Task: estimate the r2SCAN+rVV10 result for As$_{2}$O$_{5}$ (P2$_{1}$2$_{1}$2$_{1}$, #19).
Answer: shear modulus 51 GPa and Young's modulus 131 GPa

Task: estimate the Boltzmann equation in r2SCAN, with Ca's mass set to 137.3 result for CaGa$_{4}$O$_{7}$ (C2/c, #15) (temperature: 300, mass of: Ca, mass: 137.3).
Answer: wave-like tunneling fraction of the lattice thermal conductivity at 300 K from the Boltzmann transport equation in r2SCAN with the mass of one element altered 6.54 %, r2SCAN BTE 4ph share of heat-carrying phonon scattering at T = 300 K with mass substitution on one element 7.8 %, mean free path Λ$_{50}$ at which the normalized cumulative κ$_{lat}$ reaches 0.5 (r²SCAN BTE, one element's mass modified, T = 300 K) 44.7 nm, r2SCAN phonon thermal conductivity in the a direction at 300 K from Boltzmann transport theory with one element's mass artificially altered 5.30 W/mK, b-direction κ$_{ph}$ at 300 K from the Peierls–Boltzmann equation at the r²SCAN level, with one element assigned a different atomic mass 5.00 W/mK and κ$_{L}$ along c at 300 K (r2SCAN BTE, mass of one atomic species changed) 7.42 W/mK

Task: estimate the G0W0 from r2SCAN, with spin-orbit coupling where it matters, averaged at 300 K, over all directions result for Ag$_{2}$CdGeS$_{4}$ (Pna2$_{1}$, #33).
Answer: average electron effective mass (G0W0) 0.181 m_e

Q: What does r2SCAN, with independent particles give for Er$_{4}$BSe$_{3}$ (Cmmm, #65)?
A: The extinction coefficient κ of the film at a wavelength of 365 nm is 0.90 and the refractive index n of the film at 365 nm is 2.57.

Q: What does Boltzmann equation in r2SCAN give for MgGaF$_{5}$ (C222$_{1}$, #20) (temperature: 100)?
A: The r2SCAN BTE lattice thermal conductivity at 100 K, averaged over x, y and z is 34.58 W/mK, the r2SCAN BTE phonon thermal conductivity κ$_{ph}$ in the direction of poorest heat conduction at 100 K is 30.84 W/mK, the κ$_{L}$,max/κ$_{L}$,min at 100 K (r2SCAN, BTE) is 1.32, the mean relative spectral width of the phonon modes at 100 K from Boltzmann transport theory at the r²SCAN level is 0.34 % and the Wigner coherence term as a fraction of the total lattice thermal conductivity at 100 K (r2SCAN, Boltzmann transport) is 0.20 %.

Task: estimate the G0W0 from r2SCAN, with spin-orbit coupling where it matters, averaged at 300 K, over all directions result for half-Heusler ZrNiSn (F-43m, #216).
Answer: average hole effective mass (G0W0) 1.095 m_e

Task: estimate the r2SCAN meta-GGA result for the (011) surface of Sr3Pt4Cd7 (Immm).
Answer: electron work function 3.44 eV

Task: estimate the r2SCAN meta-GGA result for LuNi5 (P6/mmm).
Answer: highest magnetic moment on any atom 0.52 Bohr magnetons, magnetization 0.29 T, modulus of the electron spin polarization P(E$_{F}$) 52 % and energetic preference for ferromagnetism over the lowest-lying alternative ordering 26 meV per magnetic atom

Task: estimate the phonons at Γ and the response to a field (r2SCAN) result for NaP$_{5}$ (Pnma, #62).
Answer: ħω_po 10 meV

Task: estimate the r2SCAN, with independent particles result for HoFeC2 (Amm2).
Answer: extinction coefficient κ of the film at a wavelength of 193 nm 1.66 and refractive index n of the film at 193 nm 1.94

Task: estimate the derived from AMSET without the carriers' screening of phonons (r2SCAN's bands fitted to HSE06's, with spin-orbit coupling), and from the phonons' Boltzmann equation (r2SCAN+rVV10) result for Bi$_{3}$InS$_{6}$ (R3m, #160).
Answer: peak p-type ZT at 900 K with the lattice thermal conductivity scaled from 300 K 0.36

Q: What does r2SCAN meta-GGA give for a (1 0 0)-oriented Co$_{3}$Ni$_{7}$ surface (C2/m, #12)?
A: The surface energy is 2.53 J m⁻².